Simulation summary

* zircon-type ZrSiO<sub>4</sub>, nearest-neighbor P<sub>Si</sub>–Y<sub>Zr</sub> pair, spin-1/2 center with charge +1, near-Cs symmetry: DFT-HSE06 net spin on all the O atoms 1.04 electrons, net spin on all the P atoms 0.00 electrons, net spin on all the Si atoms -0.02 electrons, net spin on all the Y atoms -0.01 electrons, net spin on all the Zr atoms -0.02 electrons
* baddeleyite (ZrO<sub>2</sub>), nearest-neighbor Sc<sub>Zr</sub>–V<sub>O</sub> pair, charge state +2, total spin 1/2, O site with CN = 3 (avg. O–Zr 2.09 Å), point group ≈ C1: DFT-HSE06 net spin on all the O atoms 1.03 electrons, net spin on all the Sc atoms -0.01 electrons, net spin on all the Zr atoms -0.02 electrons
* alpha-quartz SiO<sub>2</sub> (space group P3<sub>2</sub>21), Re<sub>Si</sub> defect, q = +2, S = 1/2, approximately C2 symmetry: DD-PBE0 on HSE06 geometries net spin on all the O atoms 0.31 electrons, net spin on all the Re atoms 0.68 electrons, net spin on all the Si atoms 0.01 electrons